Computed values

[transition-state theory on RPBE//r2SCAN+rVV10] H-covered Si(001)-(2×1) having one C atom as the nearest non-bonded neighbour of the reaction site among equivalent top-layer sites, reaction H* + H* → H2(g) (recombinative desorption) at neighbouring atoms of two dimers in one row (Si-H and Si-H), lateral cell area of 2.36 nm² (remark: r2SCAN+rVV10 missed its lab check on barriers): log10 of the rate constant in s⁻¹ at 400 °C = -1.8, log10 of the rate constant in s⁻¹ at 600 °C = 1.9, log10 of the rate constant in s⁻¹ at 800 °C = 4.1, log10 of the rate constant in s⁻¹ at 1000 °C = 5.7
[RPBE//rev-vdW-DF2] the reaction chain-C6* → CCCC* + C2* on Co/Si-terminated CoSi(100), chain-C6: a chain of bare carbon atoms (remark: not checked against measurements): reaction energy at infinite separation of the adsorbed species = 0.77 eV
[r2SCAN+rVV10//rev-vdW-DF2] CHCHCHC/Ir(211) adsorption system (remark: the same calculation in rev-vdW-DF2 missed its lab check): formation energy relative to CH₄(g) and H₂(g) = 3.25 eV
[PBEsol] AlTi in P4/mmm, tetragonal, randomly distributed Al vacancies, c = 11.8/100 per lattice site, or 24% relative to Al sites only (remark: the lattice partly rebuilt itself on relaxing; a cell changed shape, which a film might not allow): density = 3.92 g/cm³, volumetric strain with respect to the ideal crystal with an equal number of sites (error bar of at least 0.5 percentage points) = -8.1 %
[r2SCAN+rVV10] freestanding ZrO₂ membrane with (011) faces and 4 cation layers, derived from the polar oIII polymorph (Pca2_1), c-axis polarization, per 38 Å² cell: 1 extra F⁻ on the positive side, 1 F in place of O on the negative side (remark: not checked against measurements): interlayer relaxation between cation layers 1 and 2 relative to the bulk (numbered from the positive polar surface) = -24.1 %, interlayer relaxation between cation layers 2 and 3 relative to the bulk (numbered from the positive polar surface) = 15.1 %, interlayer relaxation between cation layers 3 and 4 relative to the bulk (numbered from the positive polar surface) = -13.1 %
[HSE06] amorphous phase of In-Ga-Zn-O with 1:1:4 cation stoichiometry, O vacancy (charge +1; the missing O was bonded to 1 In, 1 Ga and 2 Zn; nearest metals Ga at 1.8 Å, Zn at 2.0 Å, In at 2.5 Å, Zn at 2.6 Å and Ga at 3.2 Å) (remark: not checked against measurements; a learned potential made the glass): excess energy over the mean of the next higher and next lower charge states (positive means never the ground state) = 0.57 eV
[PBEsol ΔSCF on r2SCAN+rVV10 geometries] bare Mo(110), C atom (bonded to 2 H, C and Zn, and to Mo of the surface) of intact adsorbed ZnEt2, coverage 0.89 per nm² (remark: not checked against measurements; at best metastable, as a reacted form is lower): core-level C 1s binding-energy shift (relative to C bonded to 2 H, C and Zn in gaseous ZnEt2, after adding the adsorbate-free surface's work function) = -0.97 eV
[r2SCAN+rVV10] amorphous SiO₂ film surface with an areal OH density of 4.1/nm², reaction [CH3O3S]* + MoO2Cl2 → Cl* + [CH3O3S]MoO2Cl at a full inhibitor layer of methanesulfonic acid (bound by MeSO3H + OH* → CH3SO3* + H2O; 3.4 per nm²), slab cell with a surface area of 1.45 nm² (remark: an unconfirmed saddle; one patch of a glass that a learned potential made; the slab has a lower form): QTAIM charge of the reacting Si atom at the transition state = 3.26 e, QTAIM charge of the reacting O atom at the transition state = -1.39 e, QTAIM charge of the reacting Mo atom at the transition state = 2.55 e, QTAIM charge of the reacting Cl atom at the transition state = -0.68 e
[r²SCAN] amorphous InGaZnO₄, O atom (bonded to 1 In, 2 Ga and 1 Zn; 2.70 Å from the defect) at interstitial H (charge -1; as H on metal; nearest metals Ga at 1.6 Å, In at 2.5 Å, In at 2.8 Å, In at 3.1 Å and Ga at 3.2 Å) (remark: not checked against measurements; a learned potential made the glass; usually not the lowest form at this charge; without the cell's charged background, about 0.2 eV higher per unit of positive charge; with the core hole its sign may differ): initial-state contribution to the O 1s binding energy shift from the average over O atoms in the defect-free film = 0.25 eV, initial-state oxygen 1s core-electron binding energy minus that of the same atom without the defect = -0.20 eV
[HSE06-D3(BJ)//r2SCAN+rVV10] amorphous HfO₂ film surface with an areal OH density of 6.7/nm², reaction O-H* + Hf(OtBu)4 → O-Hf(OtBu)3* + tBuOH (Hf(OtBu)4 = tetrakis(tert-butoxo)hafnium) at a full inhibitor layer of aniline (bound by aniline + OH* → C6H6N* + H2O; 4.2 per nm²), slab cell with a surface area of 1.19 nm² (remark: not checked against measurements; a surface atom is drawn up, over an unknown barrier; one patch of a glass that a learned potential made): reaction energy to the adsorbed products, relative to the separated reactants = 1.30 eV
[PBEsol] Rh self-diffusion along the coincidence interface of Rh(111) with Si-terminated 3C-SiC(111), matched at 4:3 surface cells, rotated by 30°, SiC strained by 0.7% and 0.7% (remark: the same calculation in r2SCAN missed its lab check; an idealized interface; metastable, as the host can rebuild around the defect; may depend on the cell's width): activation energy difference relative to bulk diffusion, along the easiest direction = -0.72 eV
[ωB97M-V//ωB97X-D3(BJ)] gaseous Ge2H6, name: digermane: vertical ionization potential = 10.28 eV
[ωB97M-V//r2SCAN+rVV10] Mo(CO)₆ on the bare (101) surface of anatase TiO₂, intact molecule, surface coverage 0.86 nm^-2 (remark: not checked against measurements): electronic adsorption energy ΔE_ads, exothermic negative = -0.91 eV
[r²SCAN] Zn vacancy with extra H near the interface of a-Al₂O₃ deposited on a-InGaZn₄O₇, at a depth of 2.4 Å in amorphous InGaZn₄O₇ from interface 1 (remark: one site in one model; this method missed its lab check): d(O-H), q = -1 = 0.975 angstrom, harmonic ν(O-H) at charge state -1 = 3563 cm⁻¹, O-H stretch wavenumber with anharmonic correction, charge -1 = 3352 cm⁻¹, harmonic O-D stretching-mode wavenumber in the -1 charge state = 2594 cm⁻¹, anharmonic ν(O-D), q = -1 = 2482 cm⁻¹
[binary-encounter-Bethe (BEB) theory on Hartree-Fock orbitals with an ωB97M-V threshold] gaseous GaH2(OMe), name: dihydrido(methoxo)gallium (remark: not checked against measurements): total ionization cross section at an incident electron energy of 100 eV = 8.22 Å², total ionization cross section at an incident electron energy of 200 eV = 6.80 Å², total ionization cross section at an incident electron energy of 500 eV = 4.24 Å², total ionization cross section at an incident electron energy of 1000 eV = 2.67 Å²
[CCSD(T)//PBE0-D3(BJ)] gas-phase reaction Fe(dmbd)(CO)3 → Fe(CO)3 + dmbd, dmbd: 2,3-dimethylbutadiene (remark: not checked against measurements; a large T1 diagnostic): BDE at 298 K = 326.9 kJ/mol
[r2SCAN + transition-state theory with a kT/h prefactor] regular Ga-O bond near the interface of amorphous Al2O3 on β-Ga2O3(-201), 1.8 Å into the β-Ga2O3 from interface 1, total charge 0, reaction: Ga-O + H2 → Ga-H + H-O (remark: one path at one site in one model; an end point may not be fully relaxed; the reactants have a lower arrangement; not checked against measurements): log10 of the ZPE-corrected forward rate constant in s⁻¹ at 125 °C = -1.0, log10 of the ZPE-corrected forward rate constant in s⁻¹ at 400 °C = 4.9
[r2SCAN+rVV10] bare (0001) face of ruthenium, reaction AlCl3 → AlCl2* + Cl*, slab cell with a surface area of 1.01 nm² (remark: not checked against measurements): reaction energy to the adsorbed products, relative to the separated reactants = -2.92 eV
[RPBE at r2SCAN's lattice] diamond cubic Si in Fd-3m, Bi on Si's site next to N on Si's site, charge 0, C3v symmetry: mean N–Si distance over 3 neighbors of the defect N atom in a 64-site cell with one k-point = 1.858 angstrom
[B2GP-PLYP-D3(BJ)//ωB97X-D3(BJ)] unimolecular decomposition of Si(O)H(g) to SiO(g) and H(g) (remark: not checked against measurements): bond dissociation energy at 0 K = 0.90 eV
[scalar-relativistic r2SCAN] single gas-phase pair of neutral Zn and Nb atoms, state: lowest found, energy reference: free atoms (remark: not checked against measurements): interaction energy ΔE_int at 2.2 Å = 0.218 eV, interaction energy ΔE_int at 2.4 Å = -0.316 eV, interaction energy ΔE_int at 2.6 Å = -0.547 eV
[ωB97X-D3(BJ)] the gas-phase silylation Cu(iPr-amd) + SiH4 → Cu(SiH3) + HiPr-amd, HiPr-amd: N,N'-diisopropylacetamidine, iPr-amd: N,N'-diisopropylacetamidinate: entropy of the singlet transition state relative to the separated reactants at 298 K and 1 bar = -155.3 J/(mol K), zero-point energy correction to the activation enthalpy from separated reactants (singlet pathway) = -0.4 kJ/mol
[r2SCAN on r2SCAN+rVV10 geometries] AlN(10-10) with 1 ML of NH₂ on Al and 1 ML of H on N (1 ML = one per top-layer atom of that element), Al atom (in AlClH2N; bonded to N and Cl, and to 2 N of the surface) of the adsorbed product of the step N-AlMeCl* + NH3 → N-AlCl(NH2)* + CH4 (earlier: AlMe2Cl monomer binds at N-H and loses Me as CH4), adsorption density 1.08 nm⁻² (remark: the product may have lower forms): atoms-in-molecules (AIM) charge on Al in the ground state = 2.41 e, Bader charge on core-ionised Al, counting the hole's positive charge = 2.69 e, core-hole-induced increase in the adsorbate's Bader electron count (overestimates CT) = 0.41
[DD-PBE0] N on O's site in amorphous In2O3, at an O site originally bonded to In at 2.07 Å, In at 2.08 Å, In at 2.14 Å (remark: a learned potential made the glass; not checked against measurements, and a related check on crystals missed; a single hole may be bound too weakly; one site in one model): effective U of the defect = 0.56 eV
[B2GP-PLYP-D3(BJ)//ωB97X-D3(BJ)] gas-phase DI channel e⁻ + ZrF₄(PH₃) → 2e⁻ + ZrF₃(PH₃)⁺ + F (remark: not checked against measurements): thermochemical threshold at 0 K = 12.87 eV
[r²SCAN] hydrogen interstitial defect in amorphous In-Ga-Zn oxide of metal composition In:Ga:Zn = 1:4:1, charge -1, hydroxyl O bonded to Ga at 1.84 and 2.06 Å, next O at 1.51 Å from H (remark: a learned potential made the glass; this method's wavenumbers just missed their lab check): harmonic O–H bond-stretching wavenumber = 2606 cm⁻¹, O-H bond length = 1.022 angstrom, QB(H) = 0.65 e
[optB86b-vdW] bilayer of WSSe (Se-W-S from the bottom) on MoSSe (Se-Mo-S from the bottom) in AbA CbC stacking, atomic planes listed from the bottom, A/B/C for anions, layers strained to share one in-plane unit cell (remark: not checked against measurements): out-of-plane potential difference (top minus bottom, in vacuum) = -1329.1 mV, interlayer shear mode of rigid layers = 12.9 cm⁻¹, rigid-layer breathing mode frequency = 27.6 cm⁻¹
[optB88-vdW//rev-vdW-DF2] bond scission of adsorbed CH₃CNH that gives CH₂CNH* and H* on rhodium (111) (remark: not checked against measurements): reaction energy at infinite separation of the adsorbed species = 0.22 eV
[r2SCAN+rVV10] adsorbate-free W (110) facet, Cl atom (bonded to 3 W of the surface) of reacted MoO2Cl2 (split into ClMoO2 (on W) and Cl (on W)), adsorption density 0.88 nm⁻² (remark: other products may be lower): shortest Cl–W bond length to the surface = 2.50 angstrom, longest Cl–W(surf) bond length = 2.64 angstrom, vertical offset Δz from the highest non-H atom of the pre-adsorption surface = 2.0 angstrom
[r2SCAN+rVV10] Hf₀.₅Zr₀.₅O₂:Al,Y (antipolar Pbca, Al = 3.12% of cations, Y = 3.12% of cations, compensating V_O = 1.56% of O sites), σ = 0, single SQS configuration, Hf₁₅Zr₁₅AlYO₆₃: CN_eff(Al) = 4.9, average bond length of Al = 1.902 angstrom, CN_eff(Hf) = 6.8, average bond length of Hf = 2.134 angstrom, CN_eff(Zr) = 6.6, average bond length of Zr = 2.140 angstrom
[binary-encounter-Bethe (BEB) theory on Hartree-Fock orbitals with an ωB97M-V threshold] gaseous InCl3(NCMe), name: (acetonitrile)trichloroindium (remark: not checked against measurements): peak electron-impact TICS = 18.9 Å², E(σ_max) for electron-impact ionization = 74 eV
[RPBE on r2SCAN+rVV10 geometries] lone W adatom on a suspended 1H-MoS₂ sheet, one layer thick, with a 21.8° tilt boundary of pentagons and heptagons with S-S bonds (remark: the same calculation in r2SCAN+rVV10 missed its lab check): Eb at the lowest-energy site, relative to the free atom (positive = bound) = 8.04 eV, energy of the most strongly bound site measured from the adatom state on the pristine sheet = -6.74 eV